First-principles data

At the HISS level, the nitrogen-on-oxygen substitutional defect in InGaZnO4 (amorphous, 3 K/ps cooling) (O position, pre-defect bond distances (Å): 1.96 (Zn), 2.02 (Ga), 2.19 (In), 2.26 (In)) (remark: a learned potential made the glass; not checked against measurements, and a related check on crystals missed; one site in one model) shows a (1+/1−) level's depth below the conduction band minimum of 1.36 eV and a (1+/1−) level relative to the valence band maximum of 2.04 eV.